Computed values

Within DFT (LDA), PdZr2Si2 (Immm) is found to have a D(E) averaged from about 0.2 eV below to about 0.2 eV above EF of 0.621 states/eV per atom.

Heusler SnPd2Y was studied in DFT-r2SCAN, where its D(E) averaged from about 0.2 eV below to about 0.2 eV above EF equals 0.473 states/eV per atom and its average vF equals 5.409 10⁵ m/s.

Within DFT (LDA), Sn2GePb5 (R3m) is found to have a D(E) averaged from about 0.2 eV below to about 0.2 eV above EF of 0.259 states/eV per atom.

HfPtAuCu (I-4m2) was studied in MVS, where its D(E) averaged from about 0.2 eV below to about 0.2 eV above EF equals 0.455 states/eV per atom and its average vF equals 2.522 10⁵ m/s.

Within SCAN+rVV10, Hf2SSe2Te (P3m1) is found to have a D(E) averaged from about 0.2 eV below to about 0.2 eV above EF of 0.167 states/eV per atom.

Al2NiFe (P4/mmm) was studied in mBEEF, where its D(E) averaged from about 0.2 eV below to about 0.2 eV above EF equals 0.363 states/eV per atom and its average vF equals 4.389 10⁵ m/s.

Within DFT-PBEsol, Au2Pt2Mo (P-3m1) is found to have a D(E) averaged from about 0.2 eV below to about 0.2 eV above EF of 0.865 states/eV per atom.

Mo2Nb3TiC3 (P3m1) was studied in DFT-r2SCAN, where its D(E) averaged from about 0.2 eV below to about 0.2 eV above EF equals 0.509 states/eV per atom.

ZnSiAs2 (R3m) was studied in SG4, where its D(E) averaged from about 0.2 eV below to about 0.2 eV above EF equals 0.155 states/eV per atom and its average vF equals 4.472 10⁵ m/s.

Within DFT-r2SCAN, Ga3NAs2 (P3m1) (under biaxial strain of +2.4% in the (10-10) plane) is found to have a D(E) averaged from about 0.2 eV below to about 0.2 eV above EF of 0.080 states/eV per atom, a strain energy of 10.20 meV per atom and an average of the two in-plane principal stresses (tension taken as positive) of 3.636 GPa.

Within DFT-r2SCAN, CuZr2As4 (P-4m2) (under biaxial strain of -1.5% in the (001) plane) is found to have a D(E) averaged from about 0.2 eV below to about 0.2 eV above EF of 0.204 states/eV per atom, a strain energy of 5.011 meV per atom and an average of the two in-plane principal stresses (tension taken as positive) of -2.870 GPa.

Within DFT-PBEsol, RhMoZrHf (F-43m) is found to have a D(E) averaged from about 0.2 eV below to about 0.2 eV above EF of 0.832 states/eV per atom, an average vF of 3.834 10⁵ m/s, a modulus of rigidity (Hill average) of 78.44 GPa, a Hill Young's modulus EH of 205.7 GPa, a single-crystal elastic constant C11 of 330.4 GPa and a single-crystal elastic constant C12 of 106.6 GPa.

Within mBEEF, ruthenium(IV) oxide (P42/mnm) (under biaxial strain of -1.5% in the (001) plane) is found to have a D(E) averaged from about 0.2 eV below to about 0.2 eV above EF of 0.458 states/eV per atom, a strain energy of 7.019 meV per atom and an average of the two in-plane principal stresses (tension taken as positive) of -6.992 GPa.

Within DFT-PBEsol, Au2In2SnSb (R3m) is found to have a D(E) averaged from about 0.2 eV below to about 0.2 eV above EF of 0.336 states/eV per atom, a modulus of rigidity (Hill average) of 11.21 GPa, a Hill Young's modulus EH of 32.05 GPa, a single-crystal elastic constant C11 of 92.34 GPa, a single-crystal elastic constant C12 of 64.07 GPa and a single-crystal elastic constant C13 of 70.16 GPa.

Within DFT-r2SCAN, K3RbN4F2 (Cm) (at 15 gigapascals) is found to have a D(E) averaged from about 0.2 eV below to about 0.2 eV above EF of 0.326 states/eV per atom.

Al3MnTiHf2 (P6mm) (uniaxially strained by -2% along [11-20]) was studied in r2SCAN+rVV10 (remark: doubtful), where its D(E) averaged from about 0.2 eV below to about 0.2 eV above EF equals 0.496 states/eV per atom, its spin polarization around the Fermi energy equals 42.35 %, its maximum local spin moment equals 3.360 Bohr magnetons, its strain energy equals 4.293 meV per atom and its longitudinal stress in uniaxial tension (+) or compression (−) equals -3.963 GPa.

manganese disilicide (P4/mmm) was studied in DFT (LDA), where its D(E) averaged from about 0.2 eV below to about 0.2 eV above EF equals 0.855 states/eV per atom, its average vF equals 2.428 10⁵ m/s, its modulus of rigidity (Hill average) equals 116.2 GPa, its Hill Young's modulus EH equals 291.1 GPa, its single-crystal elastic constant C11 equals 302.5 GPa and its single-crystal elastic constant C12 equals 127.2 GPa.

CuAuY2 (Amm2) was studied in DFT-HSE06, where its D(E) averaged from about 0.2 eV below to about 0.2 eV above EF equals 0.707 states/eV per atom and its average vF equals 3.621 10⁵ m/s.

Within DFT-HSE06, GaIrCaBa (R3m) is found to have a D(E) averaged from about 0.2 eV below to about 0.2 eV above EF of 0.586 states/eV per atom.

CdAuCs2I (P4/nmm) was studied in HSEsol+SOC, where its D(E) averaged from about 0.2 eV below to about 0.2 eV above EF equals 0.246 states/eV per atom.

Sr2AgZn (Fm-3m) was studied in DFT-r2SCAN, where its D(E) averaged from about 0.2 eV below to about 0.2 eV above EF equals 0.802 states/eV per atom, its average vF equals 5.443 10⁵ m/s, its direction-averaged Drude plasma frequency equals 5.149 eV and its directionally averaged resistivity–mean free path product equals 12.01 10⁻¹⁶ Ω m².

Within DFT-r2SCAN, Nb2CN (I41/amd) is found to have a D(E) averaged from about 0.2 eV below to about 0.2 eV above EF of 0.439 states/eV per atom.

Within DFT-PBEsol, TaRbF3 (Pm-3m) is found to have a D(E) averaged from about 0.2 eV below to about 0.2 eV above EF of 1.086 states/eV per atom.

TiWS2Te2 (P3m1) was studied in r2SCAN+rVV10+SOC, where its D(E) averaged from about 0.2 eV below to about 0.2 eV above EF equals 0.287 states/eV per atom.

Within rSCAN, Al3NiPtIr (P4mm) is found to have a D(E) averaged from about 0.2 eV below to about 0.2 eV above EF of 0.291 states/eV per atom.

Within mBEEF, Si7C (P-4m2) (under biaxial strain of -1.6% in the (110) plane) is found to have a D(E) averaged from about 0.2 eV below to about 0.2 eV above EF of 0.022 states/eV per atom, a strain energy of 6.373 meV per atom and an average of the two in-plane principal stresses (tension taken as positive) of -3.732 GPa.

Within DFT-r2SCAN, Zr5Hg (P4/mmm) is found to have a D(E) averaged from about 0.2 eV below to about 0.2 eV above EF of 1.124 states/eV per atom.

Within HISS, LaScNi2Sn2 (P-3m1) (+1.5% shear strain between [11-20] and [0001]) is found to have a D(E) averaged from about 0.2 eV below to about 0.2 eV above EF of 0.296 states/eV per atom, a strain energy of 0.719 meV per atom and a shearing stress of 0.753 GPa.

Within DFT-r2SCAN, SnMoW (I4/mmm) (at 1.5 gigapascals) is found to have a D(E) averaged from about 0.2 eV below to about 0.2 eV above EF of 0.286 states/eV per atom.

Within DFT-PBEsol, PtSi (P4/nmm) is found to have a D(E) averaged from about 0.2 eV below to about 0.2 eV above EF of 0.131 states/eV per atom.

germanium diselenide (P63mc) (under biaxial strain of -1.5% in the (0001) plane) was studied in r2SCAN+rVV10, where its D(E) averaged from about 0.2 eV below to about 0.2 eV above EF equals 0.190 states/eV per atom, its strain energy equals 5.590 meV per atom and its average of the two in-plane principal stresses (tension taken as positive) equals -2.642 GPa.

Within r2SCAN+SOC, Rh2CuPb (Fm-3m) is found to have a D(E) averaged from about 0.2 eV below to about 0.2 eV above EF of 0.384 states/eV per atom and an average vF of 5.182 10⁵ m/s.